1. ordered In₀.₁₂₅Al₀.₈₇₅N (Cm), vanadium at the Al position, an ordered alloy, on the 4b site with 4 N neighbours at a mean 1.90 Å: HSE06 hybrid DFT (remark: this method missed its lab check) max. stable charge state q 2 e, minimum stable charge q_min -1 e